formula & symmetry & system & theory & result \\
\hline
Li2MnSiO4 & Pm & - & r2SCAN+U & maximum on-site magnetic moment 4.00 Bohr magnetons; μ_0M 0.00 T; E(lowest non-FM order) − E(FM) -71 meV per magnetic atom \\
Li2MgGe & R-3m & - & DFT-r2SCAN & ρ 2.75 g/cc; atomisation energy per atom 2.52 eV atom⁻¹; N(E_F) 0.13 per eV per atom \\
Mn2OSe & I-42d & - & DFT-r2SCAN & formation energy from the elements -1.40 eV atom⁻¹ \\
ordered In0.5Al0.5F3 & P21/c & - & DFT-r2SCAN & net spin moment 0.00 Bohr magnetons per atom \\
ErRh3Ir3Ge4 & P-6m2 & - & DFT-r2SCAN & formation energy from the elements -0.66 eV atom⁻¹ \\
GeSb2O6 & P312 & - & DFT-HSE06 & computed band-gap energy 2.78 eV \\
ZrNi2ZnBi2 & P-4m2 & - & DFT-r2SCAN & formation energy from the elements -0.25 eV atom⁻¹ \\
Na2FeF4 & Cmmm & transition: Curie & PBE force theorem & Curie-Weiss temperature Θ_CW from force-theorem exchange parameters 14 K \\
CrRuSbO6 & P42nm & - & DFT-r2SCAN & volume per atom 10.7 Å³ per atom \\
Ca2Ni6Cu & R-3m & - & DFT-PBE & net spin moment 0.16 Bohr magnetons per atom \\
YSbOSe2 & C2/m & - & DFT-r2SCAN & formation energy from the elements -1.83 eV atom⁻¹ \\
KCoVO4 & Cc & - & r2SCAN+U & formation energy from the elements -2.11 eV atom⁻¹ \\
CsAl2F7 & P6/m & - & r2SCAN+rVV10 & bulk modulus B_0 51 GPa \\
RhPS & P213 & - & r2SCAN+rVV10 & computed band-gap energy 1.69 eV \\
CdPdCl6 & R3 & - & DFT-r2SCAN & net spin moment 0.00 Bohr magnetons per atom \\
CuGe4P3 & Amm2 & - & DFT-r2SCAN & ρ 4.64 g/cc; atomisation energy per atom 3.79 eV atom⁻¹; N(E_F) 0.032 per eV per atom \\